crystal	system	method	remark	molecular adsorption energy (negative if bound) [eV]
a-Si3N4 with 4.3 NH2/nm² and 4.3 NH/nm²	Mo(CO)6 adsorbed on a full inhibitor layer of CF3COOH (bound by CF3COOH + NH2* → C2O2F3* + NH3; 3.4 per nm²), less one molecule per cell,, surface cell area 1.16 nm²	optB88-vdW//r²SCAN+rVV10	not checked against measurements; one patch of a glass that a learned potential made; the slab has a lower form	-0.84